Simulation summary

At the r2SCAN+rVV10 shifted to the HSE06 gap level, Cs3Dy3PaS8 (R-3m, rhombohedral) (remark: 4f levels left out) shows a computed absorption threshold measured from the band-gap energy of 0.36 eV, a threshold energy for direct absorption of 10 per micrometer of 4.58 eV, an α_direct at λ = 589 nm of 1.2 per μm and a η_max of an ideal 0.5 μm thick solar cell (direct transitions only) of 14.2 %.
At the r2SCAN+rVV10 shifted to the HSE06 gap level, KLiPuBr6 (P-31c, trigonal) shows a computed absorption threshold measured from the band-gap energy of 0.09 eV, a threshold energy for direct absorption of 10 per micrometer of 3.03 eV, an α_direct at λ = 589 nm of 0.00 per μm and a η_max of an ideal 0.5 μm thick solar cell (direct transitions only) of 13.9 %.
According to r2SCAN shifted to the HSE06 gap, TbCuS2 (P21/c, monoclinic) (remark: 4f levels left out) has a computed absorption threshold measured from the band-gap energy of 0.06 eV, a threshold energy for direct absorption of 10 per micrometer of 2.89 eV, an α_direct at λ = 589 nm of 0.00 per μm and a η_max of an ideal 0.5 μm thick solar cell (direct transitions only) of 17.0 %.
At the r2SCAN+U+rVV10 shifted to the HSE06 gap level, Mn5O9F (P1, triclinic) shows a computed absorption threshold measured from the band-gap energy of 0.13 eV, a threshold energy for direct absorption of 10 per micrometer of 2.90 eV, an α_direct at λ = 589 nm of 0.00 per μm and a η_max of an ideal 0.5 μm thick solar cell (direct transitions only) of 14.9 %.
At the r2SCAN+rVV10 shifted to the HSE06 gap level, K2CrNp2S6 (C2/m) shows a computed absorption threshold measured from the band-gap energy of 0.06 eV, a threshold energy for direct absorption of 10 per micrometer of 1.61 eV, an α_direct at λ = 589 nm of 12 per μm and a η_max of an ideal 0.5 μm thick solar cell (direct transitions only) of 30.6 %.
According to r2SCAN shifted to the HSE06 gap, Na3CuO2 (Ibam) has a computed absorption threshold measured from the band-gap energy of 0.81 eV, a threshold energy for direct absorption of 10 per micrometer of 4.51 eV, an α_direct at λ = 589 nm of 0.00 per μm and a η_max of an ideal 0.5 μm thick solar cell (direct transitions only) of 2.9 %.
According to r2SCAN shifted to the HSE06 gap, CsRbHg2F8 (I-4) has a computed absorption threshold measured from the band-gap energy of 0.16 eV, a threshold energy for direct absorption of 10 per micrometer of 2.30 eV, an α_direct at λ = 589 nm of 0.00 per μm and a η_max of an ideal 0.5 μm thick solar cell (direct transitions only) of 7.4 %.
At the r2SCAN+rVV10 shifted to the HSE06 gap level, Fr2Te5 (C2/m) shows a computed absorption threshold measured from the band-gap energy of 0.15 eV, a threshold energy for direct absorption of 10 per micrometer of 1.46 eV and a η_max of an ideal 0.5 μm thick solar cell (direct transitions only) of 28.0 %.